Simulation summary

Calculations on a C atom (bonded to 2 H, C and In) of intact adsorbed (3-dimethylaminopropyl)dimethylindium on bare Cu(111) slab (coverage 1.14 per nm²) with r2SCAN+rVV10 (remark: partly dissociated, with a bond stretched by over 18%; at best metastable, as a reacted form is lower) yield a carbon–hydrogen bond length of 1.10 Å, a bond length d(C-C) of 1.51 Å, a carbon–indium bond length of 2.24 Å and a vertical offset Δz from the highest non-H atom of the pre-adsorption surface of 3.1 Å.